Computed values

We ran r2SCAN + Landauer transport on the Σ83 (119)[1-10] symmetric tilt grain boundary in rock-salt TiC (remark: this method missed its lab check on pure metals' clean boundaries; a lower structure may exist) and found that its specific resistance is 8.12 fΩ m², its mean electron reflection probability is 71.4 % and its Landauer conductance per area is 0.08788 ×10¹⁵ S/m².
When the C11b-WSi₂(110)/B1-TaN(111) (7 atomic planes, N-terminated)/C11b-WSi₂(110) stack (listed from the bottom up, matched at 3:7:3 surface cells, strained by up to 3.4%, each crystal's close-packed rows turned from the last one's by 19° then 19°) is calculated with PBEsol+SOC + Landauer transport (remark: the same calculation in r2SCAN missed its lab check on sharp joins of pure metals; an idealized interface; a layer is distorted or partly rebuilt; sensitive to the cell, as the crystal has few channels), the specific resistance is 34.9 fΩ m² and the Landauer conductance per area is 0.02366 ×10¹⁵ S/m².
We ran r2SCAN + Landauer transport on the N-terminated rock-salt TaN(111)/fcc Ir(111) interface (listed from the bottom up, matched at 3:4 surface cells, strained by up to 0.5%, each crystal's close-packed rows turned from the last one's by 30°) (remark: this method missed its lab check on sharp joins of pure metals; an idealized interface; a layer is distorted or partly rebuilt) and found that its specific resistance is 8.48 fΩ m², its mean electron reflection probability (incident from the lower TaN) is 93.4 %, its mean electron reflection probability (incident from the upper Ir) is 94.1 % and its Landauer conductance per area is 0.1106 ×10¹⁵ S/m².